At the PBEsol level, MgMnIn₄Se₈ in R3m (remark: not the ground state) shows an average DOS within approximately ±0.4 eV of the Fermi level of 0.156 states/eV per atom, a spin polarization ratio near the Fermi energy of 52.64 % and a largest atomic spin magnetic moment of 4.209 μ_B.
According to PBEsol, an In atom occupying a Sn lattice site (InSn) (site 3 of 3) in Sn₅BiSe₆ in C2/m (1 in 20) has an average DOS within approximately ±0.4 eV of the Fermi level of 0.284 states/eV per atom.
At the BEEF-vdW level, a B atom occupying a C lattice site (BC) (next to 3 Mo and 3 Ta) in Ta₃MoC₂ in P3m1 (1 in 8) shows an average DOS within approximately ±0.4 eV of the Fermi level of 0.337 states/eV per atom.
According to LDA, Hf substituting for Sc in NiAs-type ScTe in P63/mmc (1 in 24) has an average DOS within approximately ±0.4 eV of the Fermi level of 0.847 states/eV per atom.
According to PBEsol, neutral interstitial H (Hᵢ) in rock-salt ytterbium phosphide (32-atom cell) has an average DOS within approximately ±0.4 eV of the Fermi level of 4.823 states/eV per atom.
At the r²SCAN level, a Pb atom occupying a Ti lattice site (PbTi) (site 3 of 3) in Hf₂Ti₅N₇ in R-3m (6.67% Pb) shows an average DOS within approximately ±0.4 eV of the Fermi level of 0.375 states/eV per atom.
At the PBEsol level, a neutral Ge-on-Sn antisite (site 1 of 2) in SnGe3 in R3m (32-atom cell) shows an average DOS within approximately ±0.4 eV of the Fermi level of 0.088 states/eV per atom.
According to optB88-vdW, Br substituting for O (site 3 of 4) in Ba2LaCu3O7 in P4mm (1 in 28) has an average DOS within approximately ±0.4 eV of the Fermi level of 0.376 states/eV per atom.
According to r²SCAN, a neutral Fe vacancy (VFe) in FeCoPd₂ in I4/mmm (32-atom cell) has an average DOS within approximately ±0.4 eV of the Fermi level of 0.586 states/eV per atom, a spin polarization ratio near the Fermi energy of -55.08 %, a net spin magnetisation per cell of 44.16 μ_B and a largest atomic spin magnetic moment of 3.380 μ_B.
According to r²SCAN+SOC, a neutral Sb-on-Te antisite in AuSbTe2 in Cmmm (32-atom cell) has an average DOS within approximately ±0.4 eV of the Fermi level of 0.461 states/eV per atom.
At the r²SCAN level, a neutral native Se interstitial (Seᵢ) in HfTaSe in P4/nmm (24-atom cell) shows an average DOS within approximately ±0.4 eV of the Fermi level of 0.306 states/eV per atom.
At the HISS level, a neutral N vacancy (VN) (next to 3 Ta and 3 W) in Ta₂WCN₂ in P3m1 (24-atom cell) shows an average DOS within approximately ±0.4 eV of the Fermi level of 0.195 states/eV per atom.
At the PBEsol level, SrMg2Zn2 in I4/mmm shows an average DOS within approximately ±0.4 eV of the Fermi level of 0.594 states/eV per atom.
At the PBEsol level, CrZr₂TaC₄ in Cmmm shows an average DOS within approximately ±0.4 eV of the Fermi level of 0.329 states/eV per atom, a spin polarization ratio near the Fermi energy of 17.22 % and a largest atomic spin magnetic moment of 1.842 μ_B.
At the r²SCAN level, neutral Fe on the Ge site (FeGe) (site 2 of 3) in ZrFe₆Ge₆ in P6/mmm (39-atom cell) (remark: not the ground state) shows an average DOS within approximately ±0.4 eV of the Fermi level of 0.502 states/eV per atom, a spin polarization ratio near the Fermi energy of -9.95 %, a net spin magnetisation per cell of 44.36 μ_B and a largest atomic spin magnetic moment of 3.091 μ_B.
At the PBEsol level, a Ru atom occupying an In lattice site (RuIn) in blue gold (AuIn₂) (25% Ru) shows an average DOS within approximately ±0.4 eV of the Fermi level of 0.709 states/eV per atom.
According to MS-PBEl, Cu substituting for Mg in MgFe2 in Fd-3m (1 in 8) has an average DOS within approximately ±0.4 eV of the Fermi level of 0.868 states/eV per atom, a spin polarization ratio near the Fermi energy of -22.39 %, a net spin magnetisation per cell of 33.1 μ_B and a largest atomic spin magnetic moment of 2.130 μ_B.
According to BEEF-vdW, a N atom occupying an O lattice site (NO) in Hf₂Zr₂C₃O in R-3m (1 in 4) has an average DOS within approximately ±0.4 eV of the Fermi level of 0.272 states/eV per atom.
According to r²SCAN+SOC, HfZrTa₂Ge₂ in I4mm has an average DOS within approximately ±0.4 eV of the Fermi level of 0.450 states/eV per atom.
According to HISS, a Zn atom occupying a Ni lattice site (ZnNi) in MnNi₂Al₄ in R-3m (1 in 8) (remark: doubtful: the cells may be in different spin or electronic states, so their differences needn't come from the stated change) has an average DOS within approximately ±0.4 eV of the Fermi level of 0.205 states/eV per atom, a spin polarization ratio near the Fermi energy of 7.35 % and a net spin magnetisation per cell of 12.39 μ_B.
According to HSE06, an Au atom occupying a Ni lattice site (AuNi) in TiCoNiCu in Pmmm (1 in 8) has an average DOS within approximately ±0.4 eV of the Fermi level of 0.331 states/eV per atom.
At the r²SCAN+SOC level, a neutral N vacancy (6-fold site) in Mg3TiTa3N8 in R-3m (30-atom cell) shows an average DOS within approximately ±0.4 eV of the Fermi level of 0.196 states/eV per atom.
At the PBEsol level, HfTi₃C₂ in P6₃/mmc shows an average DOS within approximately ±0.4 eV of the Fermi level of 0.619 states/eV per atom.
According to AM05, a Cd atom occupying an Ag lattice site (CdAg) in SrPd₄Ag in F-43m (25% Cd) has an average DOS within approximately ±0.4 eV of the Fermi level of 0.599 states/eV per atom.